Simulation summary

compound; symmetry; system; functional; result
ScIrZn2; Fm-3m; -; PBEsol; formation energy -0.48 eV/atom
MoZnB; Cmcm; -; r2SCAN; formation energy -0.25 eV/atom
Y2CuO2; I4/mmm, No. 139; wavelength: 555, thickness: 200; PBEsol; "redness a* -14; yellowness b* 2; chroma C* 15; share of sunlight that a flat surface absorbs 58 %; transmittance of daylight through a film 200 nm thick 1 %; width of the hyperbolic range of photon energy 1.21 eV"
Tl2HgSiTe4; I-42m, No. 121; -; HSE06; theoretical band gap 0.88 eV
Ag2Al; Pnma, No. 62; -; PBEsol, at 300 K with vibrations; volume at 300 K with vibrations by PBEsol 16.43 Å³ per atom
NbO2F; P-6m2, No. 187; -; r2SCAN; volume 16.3 Å³/atom
Tl4GeO4; P-421c, No. 114; -; r2SCAN; volume 20.9 Å³/atom
CuBS2; I-42d, No. 122; -; r2SCAN; "lattice thermal conductivity in its best direction at 300 K by the Boltzmann equation in r2SCAN 12.77 W/(m K); free path beyond which half of the heat is carried at 300 K by the Boltzmann equation in r2SCAN 227.8 nm; mean lattice thermal conductivity with one isotope of each element at 300 K by the Boltzmann equation in r2SCAN 11.77 W/(m K); share of the heat-carrying phonons' scattering that is by four-phonon collisions at 300 K by the Boltzmann equation in r2SCAN 8 %"